Relaxed structures from a DFT study of interstitial O near the interface of orthorhombic HfO2(100) on amorphous SiO2

They can include metastable forms and reference structures, such as a clean host or a free molecule. Learned potentials proposed many of the starting structures, and made any amorphous part.

A periodic cell (Hf50O175Si37, charge +1, net moment 1 μB), relaxed in HSE06:
262
Lattice="11.2608 0 0 0.0512 11.2991 0 0 0 25.829" pbc="T T T"
O 9.637 7.979 0.006
O 11.161 10.232 0.037
O 6.708 1.084 0.14
O 2.865 6.02 0.155
O 4.932 7.653 0.211
O 9.266 1.912 0.292
O 0.328 6.766 0.324
O 7.231 8.851 0.263
O 4.861 4.151 0.427
O 2.442 10.926 0.386
Hf 2.399 1.841 0.932
Hf 9.071 4.119 0.938
Hf 1.081 4.957 0.931
Hf 3.54 9.295 1.069
Hf 11.245 8.578 1.18
Hf 6.799 10.692 1.245
Hf 5.878 2.794 1.345
Hf 4.611 5.885 1.272
Hf 10.418 0.611 1.423
Hf 8.189 7.384 1.392
O 4.218 1.607 1.786
O 10.859 3.707 1.843
O 8.75 10.709 1.751
O 6.545 6.192 1.876
O 1.845 8.436 1.894
O 7.667 3.328 2.415
O 2.009 3.399 2.423
O 5.311 10.064 2.396
O 0.934 1.097 2.453
O 9.881 7.908 2.547
O 8.849 5.594 2.569
O 4.147 7.886 2.633
O 6.463 1.02 2.711
O 3.219 5.574 2.656
O 10.988 10.193 2.67
O 0.719 6.123 2.946
O 5.292 3.986 3.038
O 7.474 8.637 2.987
O 3.01 10.686 3.031
O 9.764 1.625 3.11
Hf 4.588 0.518 3.585
Hf 0.255 2.84 3.592
Hf 7.024 5.096 3.624
Hf 2.407 7.3 3.592
Hf 9.23 9.661 3.694
Hf 5.626 8.56 3.944
Hf 7.917 1.808 4
Hf 3.414 4.056 3.993
Hf 10.259 6.279 3.997
Hf 1.253 10.836 3.968
O 3.467 1.962 4.458
O 10.296 4.222 4.519
O 5.8 6.502 4.478
O 1.244 8.752 4.504
O 8.062 11.058 4.526
O 0.501 1.29 5.032
O 7.273 3.557 5.048
O 9.526 8.076 5.04
O 5.038 10.318 5.009
O 2.732 5.805 5.106
O 1.659 3.541 5.201
O 8.427 5.806 5.191
O 3.921 8.05 5.231
O 10.662 10.341 5.25
O 6.143 1.298 5.285
O 4.647 4.251 5.71
O 0.154 6.51 5.725
O 6.914 8.794 5.677
O 2.435 11.047 5.722
O 9.118 2.016 5.759
Hf 2.275 1.797 6.243
Hf 4.552 6.316 6.241
Hf 0.059 8.597 6.243
Hf 6.815 10.853 6.243
Hf 9.065 4.07 6.259
Hf 10.315 0.624 6.597
Hf 5.84 2.874 6.621
Hf 1.351 5.117 6.627
Hf 8.078 7.395 6.562
Hf 3.618 9.633 6.577
O 6.392 6.2 7.105
O 1.9 8.509 7.121
O 4.103 1.739 7.151
O 10.886 3.951 7.17
O 8.626 10.79 7.168
O 0.824 1.141 7.626
O 9.845 7.937 7.627
O 5.373 10.203 7.625
O 7.608 3.419 7.7
O 3.137 5.641 7.674
O 8.742 5.659 7.805
O 4.252 7.94 7.829
O 10.988 10.177 7.809
O 6.49 1.154 7.909
O 1.974 3.385 7.891
O 0.759 6.238 8.336
O 7.486 8.52 8.322
O 9.731 1.718 8.434
O 5.241 3.936 8.402
O 3.043 10.77 8.353
Hf 2.482 7.404 8.843
Hf 4.69 0.653 8.856
Hf 0.178 2.882 8.91
Hf 6.924 5.18 8.871
Hf 9.163 9.703 8.854
Hf 10.159 6.387 9.149
Hf 1.203 10.794 9.136
Hf 5.667 8.645 9.236
Hf 7.888 1.894 9.305
Hf 3.409 4.043 9.288
O 1.207 8.756 9.642
O 5.684 6.573 9.663
O 10.27 4.315 9.812
O 3.477 1.952 9.888
O 8.116 11.177 9.944
O 0.536 1.222 10.188
O 2.724 5.82 10.229
O 9.546 8.129 10.204
O 5.089 10.43 10.203
O 10.631 10.35 10.342
O 7.292 3.671 10.389
O 8.378 5.929 10.367
O 6.077 1.464 10.526
O 3.865 8.162 10.499
O 1.607 3.535 10.581
O 6.96 8.944 10.939
O 4.626 4.279 11.019
O 11.255 6.537 10.987
O 9.113 2.15 11.138
O 2.264 10.858 11.112
Hf 4.452 6.38 11.401
Hf 0.094 8.624 11.392
Hf 2.243 1.597 11.476
Hf 9.02 4.246 11.476
Hf 6.564 10.94 11.484
Hf 10.247 0.556 11.645
Hf 1.252 5.269 11.822
Hf 8.194 7.518 11.798
Hf 5.902 3.063 12.07
O 6.366 6.338 12.129
O 1.785 8.214 12.263
Hf 3.318 9.446 12.267
O 10.851 3.953 12.48
O 8.481 11.113 12.588
O 0.463 1.506 12.688
O 3.022 5.824 12.796
O 9.855 8.168 12.846
O 3.561 1.124 12.888
O 8.778 5.788 12.941
O 10.935 10.294 12.901
O 6.152 1.236 13.026
O 5.139 10.382 12.995
O 4.617 7.736 13.116
O 1.972 3.361 13.233
O 7.477 3.799 13.182
O 8.84 0.711 13.448
Si 0.378 2.933 13.44
Si 6.092 7.214 13.539
O 7.279 8.257 13.495
O 4.621 3.468 13.581
Si 4.832 0.541 13.718
O 0.827 5.832 13.753
Si 10.337 9.232 13.996
Si 7.819 5.147 14.113
O 2.717 9.874 14.126
Si 2.303 6.131 14.292
Si 3.236 3.552 14.366
O 6.485 6.002 14.579
O 0.349 8.692 14.789
O 11.068 2.738 14.88
O 2.582 7.454 15.144
Si 1.915 8.931 15.147
O 9.199 9.587 15.086
O 2.949 4.922 15.155
O 4.806 0.706 15.336
O 2.895 2.366 15.415
O 8.706 4.993 15.445
O 0.404 0.321 15.954
Si 11.06 1.791 16.192
Si 4.127 1.842 16.32
O 9.511 7.355 16.41
O 5.056 3.175 16.488
O 9.502 1.6 16.561
Si 9.207 8.94 16.597
Si 9.403 5.772 16.698
O 1.833 9.539 16.658
O 10.793 5.014 17.034
Si 0.6 10.477 17.121
O 0.579 2.638 17.32
O 7.483 3.101 17.259
O 10.453 9.674 17.345
O 7.785 9.151 17.39
Si 6.029 3.606 17.707
O 3.697 1.395 17.818
Si 8.672 2.189 17.813
Si 11.058 3.817 18.108
O 6.081 5.176 18.114
O 8.612 5.58 18.074
O 0.928 11.291 18.478
O 8.03 0.968 18.633
O 9.701 3.106 18.67
Si 7.067 8.918 18.859
O 5.553 2.766 18.996
Si 7.322 5.82 18.976
O 5.453 9.056 19.141
Si 4.25 1.863 19.293
O 0.672 4.322 19.333
O 7.307 7.389 19.265
O 1.274 6.891 19.664
Si 8.425 0.103 19.934
O 7.78 9.954 19.87
Si 0.337 10.929 19.939
O 0.535 9.35 20.048
O 10.052 11.264 20.004
O 4.705 0.559 20.099
O 3.289 2.679 20.329
O 7.456 5.075 20.394
Si 1.165 5.434 20.358
O 3.073 8.724 20.373
Si 1.543 8.224 20.544
Si 4.678 8.788 20.564
O 2.633 5.105 20.906
O 0.993 0.448 21.117
O 7.988 0.92 21.229
O 5.081 4.351 21.181
O 5.179 7.441 21.315
Si 3.567 3.904 21.389
O 0.183 5.519 21.645
Si 4.686 0.193 21.679
Si 6.577 4.629 21.67
O 5.057 9.923 21.66
O 1.071 7.935 22.071
O 7.228 3.28 22.247
O 3.266 0.456 22.341
Si 7.24 1.685 22.396
Si 1.694 0.665 22.535
O 5.75 1.079 22.508
O 6.482 5.781 22.807
Si 0.446 6.622 22.804
Si 5.451 7.031 22.857
O 3.368 3.659 22.985
O 1.385 2.134 23.138
O 4.075 6.705 23.626
O 1.246 10.884 23.648
O 10.348 6.767 23.659
O 6.161 8.228 23.715
O 8.084 1.412 23.756
O 1.602 6.22 23.843
Si 2.512 2.849 24.097
Si 2.813 6.96 24.635
O 3.313 1.747 24.944
Si 7.901 1.926 25.246
Si 10.138 6.435 25.243
O 2.642 8.482 25.15
Si 5.863 8.685 25.214
Si 1.144 11.071 25.229
O 1.871 3.576 25.463
O 10.628 4.786 25.497
O 7.41 3.422 25.613
O 5.193 10.105 25.612
O 0.583 1.235 25.756
O 8.596 5.891 25.799

A periodic cell (Hf50O175Si37), relaxed in HSE06:
262
Lattice="11.2608 0 0 0.0512 11.2991 0 0 0 25.829" pbc="T T T"
O 9.649 7.976 0.013
O 11.171 10.223 0.038
O 6.716 1.08 0.144
O 2.877 6.014 0.165
O 4.942 7.644 0.221
O 9.276 1.911 0.294
O 0.342 6.766 0.329
O 7.241 8.848 0.265
O 4.872 4.152 0.423
O 2.451 10.922 0.39
Hf 2.402 1.838 0.945
Hf 9.078 4.119 0.949
Hf 1.093 4.959 0.953
Hf 3.55 9.296 1.09
Hf 11.254 8.575 1.192
Hf 4.621 5.877 1.292
Hf 6.808 10.689 1.256
Hf 10.425 0.609 1.431
Hf 5.882 2.795 1.351
Hf 8.197 7.383 1.402
O 8.759 10.709 1.748
O 4.223 1.609 1.786
O 10.867 3.704 1.847
O 6.557 6.191 1.879
O 1.855 8.432 1.898
O 7.671 3.326 2.417
O 2.013 3.395 2.428
O 5.317 10.058 2.399
O 0.943 1.094 2.451
O 8.857 5.593 2.572
O 4.154 7.88 2.643
O 9.888 7.906 2.555
O 6.465 1.018 2.711
O 3.212 5.568 2.659
O 10.995 10.193 2.671
O 0.722 6.122 2.946
O 5.294 4.001 3.029
O 7.481 8.64 2.986
O 3.019 10.682 3.025
O 9.77 1.624 3.108
Hf 4.597 0.516 3.597
Hf 0.261 2.838 3.605
Hf 7.033 5.098 3.638
Hf 2.416 7.298 3.61
Hf 9.24 9.659 3.707
Hf 7.921 1.808 4.008
Hf 3.419 4.057 4.008
Hf 10.267 6.279 4.012
Hf 5.635 8.559 3.959
Hf 1.262 10.833 3.976
O 3.478 1.964 4.456
O 10.303 4.222 4.518
O 5.806 6.501 4.479
O 1.251 8.751 4.503
O 8.066 11.058 4.52
O 0.509 1.286 5.025
O 7.275 3.557 5.048
O 9.532 8.075 5.045
O 5.044 10.318 5.012
O 2.738 5.805 5.112
O 1.668 3.538 5.207
O 8.437 5.805 5.196
O 3.929 8.049 5.239
O 10.675 10.337 5.245
O 6.149 1.298 5.283
O 9.125 2.018 5.747
O 4.653 4.252 5.711
O 0.167 6.51 5.724
O 6.922 8.793 5.677
O 2.449 11.047 5.717
Hf 2.284 1.794 6.259
Hf 9.071 4.069 6.273
Hf 4.555 6.319 6.261
Hf 0.067 8.599 6.257
Hf 6.822 10.855 6.257
Hf 10.319 0.625 6.601
Hf 5.838 2.869 6.636
Hf 1.355 5.115 6.647
Hf 8.085 7.398 6.581
Hf 3.625 9.635 6.597
O 6.398 6.201 7.105
O 1.91 8.508 7.121
O 8.64 10.779 7.149
O 4.105 1.739 7.159
O 10.894 3.954 7.165
O 0.831 1.137 7.61
O 9.858 7.933 7.628
O 5.384 10.2 7.627
O 7.611 3.421 7.697
O 3.144 5.639 7.678
O 8.747 5.66 7.811
O 4.26 7.94 7.838
O 10.997 10.178 7.805
O 6.485 1.156 7.902
O 1.975 3.382 7.905
O 0.768 6.243 8.337
O 7.497 8.514 8.324
O 9.738 1.721 8.398
O 5.244 3.938 8.404
O 3.049 10.773 8.358
Hf 4.707 0.64 8.889
Hf 0.179 2.867 8.928
Hf 6.929 5.184 8.884
Hf 2.492 7.406 8.858
Hf 9.178 9.711 8.871
Hf 10.169 6.393 9.163
Hf 1.199 10.798 9.153
Hf 7.901 1.894 9.306
Hf 3.415 4.031 9.312
Hf 5.685 8.655 9.261
O 1.214 8.753 9.642
O 5.686 6.568 9.669
O 10.285 4.327 9.804
O 3.499 1.951 9.914
O 8.099 11.175 9.873
O 0.58 1.225 10.163
O 2.729 5.819 10.234
O 9.556 8.13 10.21
O 5.127 10.43 10.207
O 10.627 10.355 10.347
O 7.284 3.685 10.388
O 8.387 5.934 10.373
O 6.111 1.465 10.549
O 3.881 8.161 10.505
O 1.615 3.536 10.594
O 9.14 2.176 11.048
O 4.632 4.277 11.027
O 11.258 6.531 10.994
O 6.966 8.923 10.951
O 2.281 10.84 11.109
Hf 4.457 6.375 11.41
Hf 0.104 8.638 11.404
Hf 2.222 1.577 11.484
Hf 9.024 4.24 11.464
Hf 6.643 10.945 11.542
Hf 10.133 0.524 11.741
Hf 1.25 5.267 11.831
Hf 8.209 7.524 11.822
Hf 5.911 3.049 12.075
O 6.371 6.32 12.134
O 1.812 8.187 12.25
Hf 3.327 9.443 12.27
O 10.848 3.951 12.486
O 8.486 10.898 12.518
O 0.442 1.495 12.686
O 3.028 5.802 12.804
O 3.539 1.091 12.908
O 8.784 5.776 12.948
O 9.873 8.152 12.858
O 11.047 10.228 12.886
O 6.142 1.234 13.044
O 5.152 10.368 13.003
O 4.623 7.713 13.132
O 1.96 3.344 13.242
O 7.485 3.784 13.18
O 8.952 0.646 13.388
Si 0.363 2.913 13.439
Si 6.097 7.184 13.548
O 7.286 8.22 13.526
O 4.611 3.446 13.581
Si 4.827 0.524 13.721
O 0.831 5.825 13.763
Si 10.349 9.243 13.989
Si 7.827 5.127 14.111
O 2.723 9.851 14.134
Si 2.309 6.118 14.297
Si 3.227 3.535 14.363
O 6.483 5.964 14.586
O 0.343 8.681 14.82
O 11.068 2.734 14.89
O 9.213 9.567 15.094
O 2.949 4.904 15.161
O 2.583 7.436 15.159
Si 1.913 8.913 15.15
O 4.8 0.69 15.345
O 2.891 2.358 15.428
O 8.71 4.98 15.45
O 0.411 0.309 15.963
Si 11.056 1.775 16.188
Si 4.127 1.83 16.319
O 9.521 7.339 16.434
O 5.059 3.16 16.495
O 9.504 1.582 16.58
Si 9.224 8.929 16.594
Si 9.407 5.756 16.7
O 1.846 9.526 16.666
O 10.796 4.998 17.044
Si 0.61 10.462 17.122
O 0.574 2.616 17.328
O 7.487 3.093 17.272
O 7.8 9.14 17.397
O 10.463 9.661 17.361
Si 6.031 3.597 17.709
O 3.7 1.389 17.824
Si 8.674 2.176 17.822
Si 11.059 3.798 18.114
O 6.081 5.168 18.119
O 8.615 5.561 18.078
O 0.946 11.271 18.485
O 8.023 0.963 18.651
O 9.701 3.093 18.685
Si 7.081 8.906 18.859
O 5.554 2.764 19.005
Si 7.326 5.808 18.976
O 5.466 9.046 19.147
Si 4.254 1.857 19.295
O 0.672 4.309 19.341
O 7.314 7.377 19.27
O 1.272 6.881 19.67
Si 8.432 0.091 19.94
O 7.789 9.94 19.879
Si 0.345 10.921 19.941
O 10.059 11.258 20
O 4.712 0.553 20.102
O 0.539 9.343 20.072
O 3.293 2.669 20.337
O 7.457 5.066 20.397
Si 1.166 5.422 20.362
O 3.082 8.707 20.37
Si 1.55 8.213 20.55
Si 4.688 8.778 20.567
O 2.638 5.096 20.904
O 0.992 0.445 21.123
O 8.001 0.899 21.245
O 5.082 4.345 21.191
O 5.189 7.435 21.323
Si 3.569 3.896 21.395
Si 4.689 0.187 21.681
Si 6.581 4.621 21.673
O 0.192 5.508 21.656
O 5.056 9.916 21.663
O 1.089 7.92 22.079
O 7.232 3.268 22.244
O 3.269 0.454 22.339
Si 7.247 1.674 22.403
Si 1.696 0.663 22.54
O 5.757 1.069 22.511
O 6.492 5.773 22.81
Si 0.461 6.611 22.816
Si 5.46 7.023 22.867
O 3.365 3.655 22.991
O 1.386 2.132 23.142
O 4.085 6.694 23.632
O 10.362 6.762 23.667
O 6.167 8.221 23.724
O 1.254 10.88 23.653
O 8.09 1.409 23.763
O 1.617 6.21 23.852
Si 2.511 2.845 24.109
Si 2.826 6.954 24.648
O 3.313 1.74 24.946
O 2.657 8.478 25.154
Si 5.869 8.677 25.225
Si 1.153 11.065 25.236
Si 7.909 1.924 25.255
Si 10.15 6.433 25.254
O 1.876 3.574 25.473
O 10.639 4.787 25.508
O 7.418 3.42 25.615
O 5.2 10.099 25.618
O 0.589 1.229 25.757
O 8.605 5.889 25.803

A periodic cell (Hf50O175Si37, charge -1, net moment 1 μB), relaxed in HSE06:
262
Lattice="11.2608 0 0 0.0512 11.2991 0 0 0 25.829" pbc="T T T"
O 9.657 7.982 0.025
O 11.18 10.224 0.047
O 6.728 1.077 0.139
O 2.888 6.016 0.179
O 4.948 7.642 0.231
O 9.287 1.902 0.27
O 0.35 6.774 0.339
O 7.248 8.852 0.269
O 4.896 4.164 0.41
O 2.461 10.928 0.393
Hf 9.084 4.121 0.95
Hf 2.408 1.843 0.953
Hf 1.102 4.965 0.969
Hf 3.559 9.308 1.114
Hf 11.262 8.581 1.21
Hf 5.891 2.8 1.345
Hf 4.633 5.874 1.31
Hf 6.819 10.693 1.267
Hf 10.43 0.617 1.437
Hf 8.205 7.39 1.415
O 4.235 1.617 1.783
O 10.872 3.701 1.839
O 8.767 10.715 1.751
O 6.567 6.205 1.884
O 1.862 8.44 1.906
O 0.952 1.098 2.445
O 7.675 3.332 2.407
O 2.02 3.401 2.422
O 5.324 10.06 2.403
O 8.865 5.599 2.573
O 9.895 7.912 2.568
O 6.472 1.023 2.715
O 3.208 5.575 2.661
O 4.158 7.885 2.654
O 10.999 10.201 2.68
O 0.725 6.125 2.947
O 5.297 4.027 3.008
O 7.489 8.653 2.988
O 3.029 10.69 3.016
O 9.771 1.633 3.102
Hf 4.606 0.52 3.608
Hf 0.267 2.846 3.612
Hf 7.044 5.107 3.647
Hf 2.423 7.305 3.626
Hf 9.251 9.664 3.728
Hf 7.929 1.814 4.021
Hf 3.427 4.067 4.015
Hf 10.274 6.285 4.027
Hf 5.645 8.563 3.973
Hf 1.272 10.841 3.985
O 3.5 1.979 4.45
O 10.304 4.229 4.511
O 5.812 6.507 4.477
O 1.258 8.76 4.508
O 8.081 11.066 4.529
O 0.519 1.291 5.003
O 7.278 3.563 5.039
O 5.056 10.324 5.014
O 2.749 5.812 5.113
O 9.538 8.085 5.06
O 1.673 3.548 5.189
O 8.444 5.814 5.203
O 3.935 8.059 5.244
O 6.166 1.298 5.296
O 10.688 10.344 5.259
O 9.136 2.03 5.748
O 4.664 4.26 5.706
O 0.184 6.524 5.72
O 6.934 8.798 5.678
O 2.469 11.056 5.706
Hf 2.293 1.807 6.266
Hf 9.072 4.08 6.29
Hf 4.556 6.333 6.277
Hf 0.081 8.608 6.28
Hf 6.829 10.855 6.279
Hf 10.32 0.632 6.616
Hf 5.832 2.873 6.649
Hf 8.098 7.409 6.608
Hf 3.631 9.649 6.617
Hf 1.364 5.119 6.652
O 10.901 3.972 7.147
O 6.403 6.221 7.104
O 1.915 8.524 7.137
O 4.12 1.733 7.163
O 8.645 10.784 7.17
O 0.824 1.152 7.558
O 9.88 7.934 7.647
O 5.393 10.204 7.629
O 7.607 3.43 7.686
O 3.146 5.65 7.676
O 8.748 5.674 7.823
O 4.256 7.943 7.836
O 11.007 10.188 7.825
O 6.499 1.156 7.931
O 2.004 3.381 7.862
O 0.769 6.229 8.34
O 7.51 8.537 8.327
O 9.733 1.737 8.415
O 5.243 3.947 8.396
O 3.065 10.789 8.359
Hf 4.71 0.66 8.944
Hf 0.201 2.874 8.916
Hf 6.917 5.2 8.892
Hf 2.499 7.393 8.887
Hf 9.219 9.702 8.883
Hf 10.187 6.378 9.204
Hf 1.237 10.793 9.196
Hf 7.891 1.904 9.315
Hf 3.413 4.034 9.333
Hf 5.674 8.658 9.268
O 5.662 6.566 9.665
O 1.204 8.715 9.663
O 10.223 4.309 9.797
O 8.236 11.211 9.943
O 3.532 1.988 9.959
O 0.693 1.252 10.051
O 2.733 5.813 10.244
O 9.566 8.133 10.235
O 5.131 10.427 10.206
O 7.281 3.689 10.362
O 8.36 5.968 10.385
O 10.678 10.346 10.38
O 1.558 3.56 10.485
O 3.862 8.177 10.514
O 6.146 1.441 10.558
O 6.922 8.878 10.931
O 4.636 4.299 11.036
O 11.282 6.489 11.024
O 9.102 2.175 11.14
O 2.261 10.831 11.113
Hf 4.429 6.399 11.432
Hf 0.131 8.603 11.441
Hf 2.154 1.65 11.539
Hf 8.971 4.286 11.47
Hf 6.665 10.892 11.61
Hf 9.851 0.336 11.759
Hf 8.197 7.562 11.846
Hf 1.24 5.137 11.912
Hf 5.879 3.031 12.079
O 6.355 6.36 12.147
O 1.815 8.255 12.319
Hf 3.315 9.525 12.321
O 0.352 1.404 12.527
O 10.77 3.94 12.489
O 8.387 10.729 12.51
O 2.993 5.842 12.809
O 3.522 0.959 12.9
O 9.894 8.118 12.895
O 2.086 3.297 12.98
O 8.755 5.802 12.966
O 10.957 10.27 12.966
O 6.141 1.224 13.06
O 5.189 10.332 13.064
O 7.408 3.849 13.158
O 4.598 7.731 13.158
O 9.36 1.92 13.39
Si 10.908 2.586 13.35
O 4.629 3.377 13.593
Si 6.072 7.215 13.56
O 7.276 8.238 13.552
Si 4.833 0.508 13.737
O 0.794 5.818 13.785
Si 10.325 9.216 14.026
Si 7.777 5.158 14.111
Si 3.149 3.461 14.225
O 2.731 9.834 14.219
Si 2.277 6.078 14.315
O 6.452 6.002 14.61
O 0.073 2.685 14.87
O 0.329 8.683 14.861
O 2.907 4.814 15.093
O 9.195 9.565 15.132
O 2.55 7.383 15.208
Si 1.907 8.873 15.197
O 4.82 0.691 15.362
O 2.878 2.316 15.364
O 8.671 4.975 15.449
O 0.437 0.276 16.01
Si 11.171 1.782 16.187
Si 4.108 1.851 16.283
O 9.513 7.322 16.446
O 9.58 1.661 16.504
O 5.055 3.167 16.501
Si 9.213 8.909 16.619
Si 9.395 5.735 16.692
O 1.825 9.464 16.731
O 10.784 4.966 17.021
Si 0.601 10.426 17.161
O 7.498 3.057 17.265
O 0.635 2.618 17.364
O 7.785 9.118 17.412
O 10.441 9.644 17.403
Si 6.042 3.566 17.705
O 3.674 1.417 17.802
Si 8.72 2.161 17.768
Si 11.072 3.791 18.11
O 6.099 5.134 18.136
O 8.627 5.546 18.088
O 0.913 11.257 18.52
O 8.122 0.897 18.564
O 9.721 3.067 18.675
Si 7.072 8.891 18.871
O 5.573 2.724 19.003
Si 7.337 5.791 18.985
O 5.458 9.03 19.153
Si 4.242 1.852 19.271
O 0.652 4.331 19.349
O 7.31 7.361 19.282
O 1.275 6.888 19.688
Si 8.431 0.09 19.921
O 7.77 9.944 19.882
Si 0.333 10.914 19.981
O 4.666 0.535 20.082
O 0.534 9.338 20.113
O 10.047 11.229 20.101
O 3.303 2.677 20.328
O 7.475 5.064 20.415
Si 1.164 5.427 20.374
O 3.082 8.716 20.386
Si 1.556 8.213 20.574
Si 4.687 8.78 20.577
O 2.638 5.095 20.906
O 0.998 0.457 21.137
O 7.945 0.964 21.166
O 5.088 4.358 21.183
O 5.185 7.439 21.336
Si 3.577 3.897 21.391
Si 4.678 0.191 21.666
Si 6.582 4.632 21.683
O 0.198 5.511 21.674
O 5.066 9.924 21.661
O 1.111 7.915 22.104
O 3.268 0.449 22.349
O 7.223 3.285 22.274
Si 7.233 1.688 22.384
O 5.742 1.085 22.485
Si 1.7 0.669 22.556
O 6.492 5.784 22.819
Si 0.473 6.609 22.838
Si 5.458 7.032 22.881
O 3.378 3.652 22.987
O 1.394 2.141 23.15
O 4.085 6.696 23.641
O 8.079 1.393 23.739
O 10.371 6.772 23.679
O 6.165 8.231 23.733
O 1.254 10.884 23.661
O 1.626 6.202 23.872
Si 2.524 2.853 24.116
Si 2.833 6.958 24.668
O 3.325 1.746 24.948
Si 7.917 1.917 25.237
O 2.663 8.482 25.163
Si 5.871 8.681 25.24
Si 1.16 11.068 25.246
Si 10.158 6.439 25.268
O 1.888 3.582 25.476
O 10.648 4.795 25.512
O 7.434 3.416 25.597
O 5.202 10.102 25.629
O 0.598 1.234 25.756
O 8.612 5.895 25.808
